DFT results

Formula  Functional  Remark  Result
Ti/Ti(0001), single adatom at a B-type step  transition-state theory on RPBE with PBEsol's prefactor  the same calculation in r2SCAN+rVV10 missed its lab check on barriers; functionals disagree on its spin; the prefactor is assumed, and may be tenfold off  rate constant k(25 °C) per path for descent of the step by the exchange mechanism 160000 s⁻¹; rate constant k(100 °C) per path for descent of the step by the exchange mechanism 3.9e+06 s⁻¹; rate constant k(250 °C) per path for descent of the step by the exchange mechanism 1.5e+08 s⁻¹; rate constant k(400 °C) per path for descent of the step by the exchange mechanism 1.2e+09 s⁻¹
a single Au adatom at a close-packed step of Nb(110)  transition-state theory on r2SCAN+rVV10 with PBEsol's prefactor  this method missed its lab check on barriers; the program warned about an electronic state; the slab's magnetism may be an artefact; the prefactor is assumed, and may be tenfold off  rate constant k(25 °C) per path for descent of the step by the exchange mechanism 0.12 s⁻¹; rate constant k(100 °C) per path for descent of the step by the exchange mechanism 47 s⁻¹; rate constant k(250 °C) per path for descent of the step by the exchange mechanism 41000 s⁻¹; rate constant k(400 °C) per path for descent of the step by the exchange mechanism 1.7e+06 s⁻¹
lone Au adatom on stepped Al(111) at the B step (triangular microfacet)  transition-state theory on RPBE with r2SCAN+rVV10's prefactor  the same calculation in r2SCAN+rVV10 missed its lab check on barriers; the prefactor is assumed, and may be tenfold off  rate constant k(25 °C) per path for descent of the step by the exchange mechanism 1.9e+10 s⁻¹; rate constant k(100 °C) per path for descent of the step by the exchange mechanism 4.5e+10 s⁻¹
single Ta adatom at a type-A step edge (square microfacet) of Ir(111)  transition-state theory on RPBE with r2SCAN+rVV10's prefactor  the same calculation in r2SCAN+rVV10 missed its lab check on barriers; the prefactor is assumed, and may be tenfold off  rate constant k(25 °C) per path for descent of the step by the exchange mechanism 220 s⁻¹; rate constant k(100 °C) per path for descent of the step by the exchange mechanism 23000 s⁻¹; rate constant k(250 °C) per path for descent of the step by the exchange mechanism 4.7e+06 s⁻¹; rate constant k(400 °C) per path for descent of the step by the exchange mechanism 9e+07 s⁻¹
lone Mg adatom on stepped Au(111) at the B step (triangular microfacet)  transition-state theory on PBEsol with r2SCAN+rVV10's prefactor  the same calculation in r2SCAN+rVV10 missed its lab check on barriers; the prefactor is assumed, and may be tenfold off; only a scale, as the barrier is under 3 kT  rate constant k(250 °C) per path for descent of the step by the exchange mechanism 1.3e+11 s⁻¹; rate constant k(400 °C) per path for descent of the step by the exchange mechanism 2.4e+11 s⁻¹